DFT results

amorphous In-Zn oxide (In:Zn = 1:1) (defect-free, quenched sample 5) was studied in r2SCAN ΔSCF (remark: such values missed their lab check; a learned potential made the glass), where its shift in the average binding-energy separation (O 1s minus In 3d) with respect to crystalline In<sub>2</sub>O<sub>3</sub> equals -0.02 eV and its shift in the average binding-energy separation (O 1s minus Zn 2p) with respect to crystalline ZnO equals -0.55 eV.